Relaxed structures from a DFT study of an uncharged 180° domain wall in a CuInP2S6-type monolayer of CuGaP2Se6; started between two rows of mobile ions

They can include metastable forms, forms that only their symmetry keeps from distorting, and reference structures, such as a clean host or a free molecule. Many lattices were held, and may come from another functional.

A free-standing sheet (4 Cu, 4 Ga, 8 P and 24 Se atoms), relaxed in r2SCAN+rVV10:
40
Lattice="5.4708 -3.1586 0 21.8831 12.6342 0 0 0 18" pbc="T T F"
Se 25.409 8.631 7.046
Se 5.692 -0.984 7.134
Se 18.113 8.24 7.098
Se 22.066 8.431 7.094
Se 23.604 11.427 7.073
Se 19.965 5.323 7.186
Se 9.057 -0.854 7.367
Se 7.29 2.026 7.487
Se 11.015 2.121 7.51
Se 9.123 5.233 7.547
Se 16.468 5.203 7.459
Cu 20.031 9.501 7.502
Cu 3.638 -0.003 7.643
Se 12.804 5.204 7.556
P 5.46 -3.125 7.691
P 21.825 6.305 7.73
P 5.527 3.169 8.049
P 10.968 6.269 8.087
Ga 18.296 6.271 8.898
Ga 12.8 3.126 9.028
Ga 23.662 9.49 8.972
Ga 7.224 0.029 9.102
P 27.299 9.475 9.913
P 21.864 6.371 9.951
P 5.489 3.102 10.27
P 10.976 6.325 10.309
Cu 14.591 6.307 10.357
Se 25.459 10.532 10.443
Se 7.213 -2.088 10.541
Cu 9.154 3.147 10.498
Se 19.992 7.327 10.513
Se 23.684 7.442 10.49
Se 21.854 10.517 10.453
Se 16.615 7.416 10.633
Se 5.569 1 10.814
Se 9.021 0.855 10.902
Se 12.681 1.215 10.906
Se 14.507 4.045 10.927
Se 18.185 4.437 10.866
Se 11.183 4.211 10.954

A free-standing sheet (4 Cu, 4 Ga, 8 P and 24 Se atoms), relaxed in r2SCAN+rVV10:
40
Lattice="5.4708 -3.1586 0 21.8831 12.6342 0 0 0 18" pbc="T T F"
Se 5.502 -1.046 7.298
Se 9.096 -1.029 7.298
Se 7.284 2.075 7.298
Se 10.973 2.112 7.298
Se 14.567 2.13 7.298
Se 12.755 5.233 7.298
Se 16.444 5.271 7.298
Se 20.038 5.288 7.298
Se 18.226 8.392 7.298
Se 21.915 8.43 7.298
Se 25.509 8.447 7.298
Se 23.697 11.551 7.298
P 0 0 7.863
P 5.471 3.159 7.863
P 10.942 6.317 7.863
P 16.412 9.476 7.863
Ga 7.294 0 8.761
Ga 12.765 3.159 8.761
Ga 18.236 6.317 8.761
Ga 23.707 9.476 8.761
P 0 0 10.085
P 5.471 3.159 10.085
P 10.942 6.317 10.085
P 16.412 9.476 10.085
Cu 3.647 0 10.25
Cu 9.118 3.159 10.25
Cu 14.589 6.317 10.25
Cu 20.06 9.476 10.25
Se 7.199 -1.916 10.702
Se 9.001 0.876 10.702
Se 5.683 1.041 10.702
Se 12.67 1.242 10.702
Se 14.472 4.034 10.702
Se 11.153 4.199 10.702
Se 18.141 4.401 10.702
Se 19.943 7.193 10.702
Se 16.624 7.358 10.702
Se 23.611 7.56 10.702
Se 25.414 10.351 10.702
Se 22.095 10.516 10.702

A free-standing sheet (4 Cu, 4 Ga, 8 P and 24 Se atoms), relaxed in PBEsol:
40
Lattice="5.4352 -3.138 0 21.7408 12.552 0 0 0 18" pbc="T T F"
Se 17.945 8.196 6.895
Se 21.912 8.484 6.923
Se 19.711 5.408 6.96
Se 25.231 8.651 6.965
Se 23.508 11.389 7.103
Se 5.738 -0.912 7.19
Se 16.397 5.058 7.292
Cu 19.841 9.487 7.292
P 21.622 6.333 7.495
Se 9.186 5.007 7.623
P 5.448 -3.059 7.654
Se 7.373 1.997 7.679
Se 10.944 2.047 7.694
Se 3.641 2.068 7.683
Se 12.974 5.204 7.763
P 10.976 6.166 8.121
Cu 3.71 -0.267 8.279
P 5.56 3.069 8.278
Ga 18.089 6.305 8.763
Ga 23.362 9.473 8.887
Ga 12.829 3.002 9.113
Ga 7.286 -0.01 9.237
Cu 14.22 6.217 9.721
P 21.619 6.349 9.722
P 27.028 9.451 9.879
Se 3.455 -1.852 10.237
P 16.367 3.188 10.346
Se 16.276 7.326 10.317
Se 19.784 7.383 10.321
Se 23.477 7.364 10.306
Se 21.483 10.459 10.377
P 5.544 3.064 10.505
Se 7.052 -2.099 10.708
Cu 9.166 3.099 10.708
Se 18.082 4.514 10.81
Se 14.414 4.087 10.897
Se 5.699 0.946 11.04
Se 11.183 4.21 11.035
Se 8.996 0.811 11.105
Se 12.697 1.252 11.077

A free-standing sheet (4 Cu, 4 Ga, 8 P and 24 Se atoms), relaxed in PBEsol:
40
Lattice="5.4352 -3.138 0 21.7408 12.552 0 0 0 18" pbc="T T F"
Se 1.843 -1.057 7.303
Se 5.429 -1.013 7.303
Se 3.598 2.071 7.303
Se 7.278 2.081 7.303
Se 10.865 2.125 7.303
Se 9.033 5.209 7.303
Se 12.714 5.219 7.303
Se 16.3 5.263 7.303
Se 14.468 8.347 7.303
Se 18.149 8.357 7.303
Se 21.735 8.401 7.303
Se 19.903 11.485 7.303
P 0 0 7.859
P 5.435 3.138 7.859
P 10.87 6.276 7.859
P 16.306 9.414 7.859
Ga 7.247 0 8.751
Ga 12.682 3.138 8.751
Ga 18.117 6.276 8.751
Ga 23.553 9.414 8.751
P 0 0 10.085
P 5.435 3.138 10.085
P 10.87 6.276 10.085
P 16.306 9.414 10.085
Cu 3.623 0 10.236
Cu 9.059 3.138 10.236
Cu 14.494 6.276 10.236
Cu 19.929 9.414 10.236
Se 7.166 -1.873 10.697
Se 8.91 0.867 10.697
Se 5.665 1.007 10.697
Se 12.601 1.265 10.697
Se 14.345 4.005 10.697
Se 11.1 4.145 10.697
Se 18.036 4.403 10.697
Se 19.78 7.143 10.697
Se 16.535 7.283 10.697
Se 23.472 7.541 10.697
Se 25.215 10.281 10.697
Se 21.971 10.421 10.697

A free-standing sheet (4 Cu, 4 Ga, 8 P and 24 Se atoms), relaxed in LDA:
40
Lattice="5.3805 -3.1064 0 21.522 12.4257 0 0 0 18" pbc="T T F"
Se 17.768 8.098 6.913
Se 21.691 8.399 6.931
Se 19.496 5.323 6.997
Se 24.964 8.563 6.967
Se 23.277 11.263 7.092
Se 5.692 -0.884 7.189
Se 16.206 5.016 7.32
Cu 19.639 9.39 7.291
P 21.398 6.261 7.511
P 5.396 -3.024 7.644
Se 3.6 2.049 7.673
Se 7.328 1.995 7.689
Se 10.8 2.057 7.729
Se 9.093 4.915 7.671
Se 12.877 5.172 7.8
P 10.865 6.101 8.141
Cu 3.669 -0.257 8.246
P 5.508 3.046 8.274
Ga 17.902 6.247 8.776
Ga 23.132 9.377 8.882
Ga 12.696 2.977 9.118
Ga 7.22 -0.012 9.224
P 21.406 6.293 9.726
Cu 14.084 6.156 9.754
P 26.753 9.354 9.859
Se 3.421 -1.794 10.2
Se 16.116 7.249 10.327
Se 19.586 7.344 10.311
Se 23.284 7.275 10.271
Se 21.232 10.332 10.329
P 16.205 3.161 10.355
P 5.484 3.023 10.489
Se 7.002 -2.096 10.68
Cu 9.073 3.065 10.709
Se 17.911 4.487 10.811
Se 14.257 4.045 10.908
Se 5.623 0.907 11.003
Se 11.075 4.156 11.033
Se 8.89 0.798 11.087
Se 12.57 1.239 11.069

A free-standing sheet (4 Cu, 4 Ga, 8 P and 24 Se atoms), relaxed in LDA:
40
Lattice="5.3805 -3.1064 0 21.522 12.4257 0 0 0 18" pbc="T T F"
Se 1.858 -1.025 7.322
Se 5.339 -0.985 7.322
Se 3.564 2.01 7.322
Se 7.238 2.081 7.322
Se 10.72 2.121 7.322
Se 8.944 5.117 7.322
Se 12.619 5.188 7.322
Se 16.1 5.228 7.322
Se 14.325 8.223 7.322
Se 17.999 8.294 7.322
Se 21.481 8.334 7.322
Se 19.705 11.329 7.322
P 0 0 7.861
P 5.38 3.106 7.861
P 10.761 6.213 7.861
P 16.141 9.319 7.861
Ga 7.174 0 8.739
Ga 12.554 3.106 8.739
Ga 17.935 6.213 8.739
Ga 23.315 9.319 8.739
P 0 0 10.074
P 5.38 3.106 10.074
P 10.761 6.213 10.074
P 16.141 9.319 10.074
Cu 3.587 0 10.222
Cu 8.967 3.106 10.222
Cu 14.348 6.213 10.222
Cu 19.728 9.319 10.222
Se 7.102 -1.844 10.678
Se 8.807 0.86 10.678
Se 5.613 0.984 10.678
Se 12.483 1.262 10.678
Se 14.188 3.966 10.678
Se 10.993 4.091 10.678
Se 17.863 4.369 10.678
Se 19.568 7.073 10.678
Se 16.374 7.197 10.678
Se 23.244 7.475 10.678
Se 24.949 10.179 10.678
Se 21.754 10.304 10.678
